Y4Sb2S3 (P-6m2) was studied in PBEsol, where its ω_max(Γ) of the simulation cell equals 340.5 cm^-1.
Within PBEsol, corundum-type Ga₂O₃ is found to have an ω_max(Γ) of the simulation cell of 669.4 cm^-1.
Within MACE-MPA-0 (machine-learned potential), BPS₂O₂ (C2) is found to have an ω_max(Γ) of the simulation cell of 881.2 cm^-1.
Within PET-OMat-S (machine-learned potential), NbVO₅ (P2/m) is found to have an ω_max(Γ) of the simulation cell of 987.5 cm^-1.
Within PW91, a two-dimensional (2D) nanosheet of PtZrHfS₆ is found to have an ω_max(Γ) of the simulation cell of 327.4 cm^-1.
Hf2SnGeSi4O16 (P-4m2) was studied in SevenNet-l3i5 (machine-learned potential), where its ω_max(Γ) of the simulation cell equals 1058 cm^-1 and its E_mix (ref. HfSnSi₂O₈ and HfGeSi₂O₈, both I4̄m2) equals 4.885 meV/atom.
Within MACE-MPA-0 (machine-learned potential), Si₈GeC₅Sn₂ (P3m1) is found to have an ω_max(Γ) of the simulation cell of 852.6 cm^-1.
PbSn₃S₄ (Pm3̄m) was studied in r2SCAN, where its ω_max(Γ) of the simulation cell equals 134.3 cm^-1.
Within PET-MAD-S 1.6 (machine-learned potential), Sc₆Ga₃YN₁₀ (Pm) is found to have an ω_max(Γ) of the simulation cell of 653.5 cm^-1 and an E_mix (ref. Y₂Sc₃N₅ and Ga₂Sc₃N₅, both C2/m) of 28.43 meV/atom.
Within PET-OMat-S (machine-learned potential), ordered In₀.₁₂₅Ga₀.₃₇₅Al₀.₅ (Pm) is found to have an ω_max(Γ) of the simulation cell of 252.1 cm^-1.
Within r2SCAN, Ge2S3Se (P1) is found to have an ω_max(Γ) of the simulation cell of 404.1 cm^-1.
AlInO₃ (Cm) was studied in PBEsol, where its ω_max(Γ) of the simulation cell equals 754.6 cm^-1.
Within MACE-MPA-0 (machine-learned potential), SnMgSe₂ (P4/mmm) is found to have an ω_max(Γ) of the simulation cell of 128.7 cm^-1.
Within r2SCAN+rVV10, Se (P3₁21) is found to have an ω_max(Γ) of the simulation cell of 249.0 cm^-1.
cubic AlAs was studied in GFN1-xTB (tight binding), where its ω_max(Γ) of the simulation cell equals 352.9 cm^-1.
Within SevenNet-l3i5 (machine-learned potential), Ti₂HfSrBa₂O₉ (P3m1) is found to have an ω_max(Γ) of the simulation cell of 773.7 cm^-1.
A two-dimensional (2D) nanosheet of W₃Te₂S₄ was studied in Stillinger-Weber (force field), where its ω_max(Γ) of the simulation cell equals 477.0 cm^-1.
SrPbRu2O6 (I-42m) was studied in SevenNet-0 (machine-learned potential), where its ω_max(Γ) of the simulation cell equals 519.4 cm^-1.